Simulation summary

Q: What does PBE give for MnAuAl$_{4}$ (I422, #97) (-0.75% uniaxial strain along [001]) (remark: doubtful)?
A: The energy relative to the unstrained structure is 0.328 meV per atom.

Task: estimate the PET-OMat-S (machine-learned potential) result for IrCu (P-6m2) (+0.75% biaxial strain in the (0001) plane).
Answer: energy relative to the unstrained structure 2.346 meV per atom and direction-averaged in-plane stress σ$_{ip}$ (positive for tension) 3.596 GPa

Q: What does Stillinger-Weber (force field) give for ordered Cd$_{0.5}$Zn$_{0.5}$S (P-4m2, #115) (-0.5% biaxial strain in the (110) plane)?
A: The energy relative to the unstrained structure is 0.385 meV per atom and the direction-averaged in-plane stress σ$_{ip}$ (positive for tension) is -0.564 GPa.

Task: estimate the CHGNet 0.3.0 (machine-learned potential) result for In$_{2}$Te$_{5}$ (diindium pentatelluride) (I4/m, #87) (+2.25% uniaxial strain along [001]).
Answer: energy relative to the unstrained structure 0.527 meV per atom and uniaxial stress σ (positive in tension) 0.221 GPa

Q: What does PBEsol give for wurtzite beryllium telluride (P6$_{3}$mc, #186) (+0.75% uniaxial strain along [11-20])?
A: The energy relative to the unstrained structure is 0.393 meV per atom and the uniaxial stress σ (positive in tension) is 0.779 GPa.

Q: What does PET-OMat-S (machine-learned potential) give for PbSi4C5 (R3m) (+1% uniaxial strain along [0001], other dimensions held)?
A: The energy relative to the unstrained structure is 1.562 meV per atom and the uniaxial stress σ (positive in tension) is 4.134 GPa.

Q: What does GFN1-xTB (tight binding) give for nevskite (bismuth monoselenide) (P-3m1, #164) (-1% biaxial strain in the (0001) plane)?
A: The energy relative to the unstrained structure is 1.262 meV per atom and the direction-averaged in-plane stress σ$_{ip}$ (positive for tension) is -0.744 GPa.

Q: What does PBE give for hexagonal lanthana (P-3m1, #164) (-1.6% biaxial strain in the (0001) plane)?
A: The energy relative to the unstrained structure is 6.301 meV per atom and the direction-averaged in-plane stress σ$_{ip}$ (positive for tension) is -3.838 GPa.